Calculated properties

formula & space group & theory & remark & E$_{form}$ [eV atom⁻¹] \\
\hline
tetragonal BeZnSn$_2$As$_4$ (beryllium zinc tin arsenide) & I$\bar{4}$, no. 82 & r2SCAN+SOC & doubtful: it includes the strain energy of another functional's geometry & -0.3 \\
Pd4Cu3Sn2 & C2/m & DFT (LDA) & doubtful: it includes the strain energy of another functional's geometry & -0.3 \\
monoclinic AuAg$_7$Ge$_2$Sb & Cm, no. 8 & DFT (PBEsol) & - & 0.1 \\
SrZn2As2 & I4/mmm & hybrid DFT (HSE06) & - & -0.7 \\